HSE06 on r2SCAN geometries predicts that an In atom (neighbours O at 2.14, 2.14, 2.16, 2.18 and 2.24 Å; nearest metal Zn at 3.08 Å; 2.29 Å from the defect) at an O vacancy (charge +1; the missing O was bonded to 2 In, 1 Ga and 1 Zn; nearest metals Ga at 1.9 Å, Zn at 2.0 Å, In at 2.2 Å, In at 2.3 Å and Ga at 3.7 Å) in melt-quenched amorphous InGaZnO4 (quench rate 270 K/ps) (remark: not checked against measurements; a learned potential made the glass; it may ionize in a larger cell; this method's Ga and In couplings were 30 to 70% too small in two measured radicals; the isotropic part lacks core polarization; this form is never the stable one in HSE06) has an isotropic ¹¹⁵In HFCC of 973 MHz, a ¹¹⁵In hyperfine coupling tensor principal component (smallest in magnitude) of 960 MHz, a middle eigenvalue of the In-115 hyperfine matrix (ordered by magnitude) of 961 MHz and a principal value of A(¹¹⁵In) with the largest magnitude of 1000 MHz. r2SCAN+rVV10 predicts that the reaction SiHCl3(g) + H* → SiHCl2* + HCl(g) (exchange with a surface group; the two bonds swap partners) at a surface Si atom at a step's edge on H/Si(001)-(2×1) with unrebonded SB-type steps (lateral cell area of 4.73 nm²) has a ΔE_ZPE of the intrinsic activation barrier (adsorbed state → TS) of -0.09 eV, a zero-point correction to ETS, with the separated reactants as the zero of energy of -0.07 eV, a ZPE correction to the adsorption energy of the unreacted adsorbed state of 0.01 eV and a zero-point vibrational energy (ZPVE) correction to the reaction energy between separated reactants and separated products of -0.04 eV. optB88-vdW//r2SCAN+rVV10 predicts that bis(cyclopentadienyl)dimethylhafnium adsorbed on a full inhibitor layer of bis(dimethylamino)dimethylsilane (bound by SiMe2(NMe2)2 + H* → SiC4H12N* + C2H7N; 1.7 per nm²) on a-HfO2 slab with 6.7 surface OH per nm² (slab cell with a surface area of 1.19 nm²) (remark: not checked against measurements; one patch of a glass that a learned potential made) has a molecular ΔE_ads (negative for binding) of -0.82 eV. r2SCAN on r2SCAN+rVV10 geometries gives an I atom (bonded to Si of the surface) of reacted HfI4 (split into HfI3 (on O) and I (on Si)) on SiO2 (amorphous, Si-CH3 coverage 4.1 nm⁻²) (adsorbate coverage of 0.69 per nm²) (remark: one small patch, and a learned potential made the glass; other products may be lower) a ground-state Bader charge of I of -0.59 e, an I Bader charge (core-hole state, incl. hole charge) of 0.10 e and an extra electrons in the adsorbate's Bader volumes with the core hole relative to the ground state (overestimate of charge transfer) of 0.26. rev-vdW-DF2 predicts that the reaction AlH(Me-amd)* → AlH* + Me-amd* on Ru(0001) (Me-amd: N,N'-dimethylacetamidinate) (remark: this method puts whole depositions too far uphill) has a reaction energy E_rxn, non-interacting separate adsorbates of 0.28 eV. rev-vdW-DF2 predicts that the surface reaction Si(CH3)2(OC(CH3)(CHC(CH3)(O)))(ads) → Si(CH3)(OC(CH3)(CHC(CH3)(O)))(ads) + CH3(ads) on Mo(110) (remark: not checked against measurements) has a reaction energy E_rxn, non-interacting separate adsorbates of -0.39 eV. LDA gives wurtzite Zn0.67Mg0.33O with Sn on 2.08% of the cation sites and compensating vacancies on 2.08% of the cation sites (stress-free, one quasi-random Zn30Mg16SnO48 cell, single domain) (remark: not checked against measurements; linear only in small strains) a piezoelectric coefficient e31 of -0.52 C/m2, a piezoelectric coefficient e15 of -0.44 C/m2 and an effective piezoelectric stress coefficient e31,f of a clamped film of -3.52 C/m2.